First-principles data

## BiPtS (P213, #198)
r2SCAN+rVV10 results
magnetization M: 0.00 μB per atom

## La3BiO7 (Cmcm)
r²SCAN results
crystallographic density Dx: 7.09 g cm⁻³
E_coh: 6.01 eV/atom

## Y15FeGe16O56 (Cm, #8)
r²SCAN results
formation energy from the elements: -2.78 eV/atom

## Nd4Bi3Te (I4/mmm), (001) surface
r²SCAN results
r2SCAN molecular adsorption energy of NH3: -0.95 eV

## LuBi17Sc6O36 (P1, #1)
r2SCANh results
formation energy from the elements: -1.95 eV/atom

## Ca3Cu4Sn4 (Immm), (011) surface
r²SCAN results
surface energy: 0.91 J m-2

## CsBaBi (Pnma, #62)
r2SCAN+rVV10 results
modulus of elasticity in shear: 7 GPa
Young's modulus: 19 GPa

## SrCo2Al9 (P6/mmm, #191), (21-31) face, no spin
r²SCAN results
surface energy: 1.50 J m-2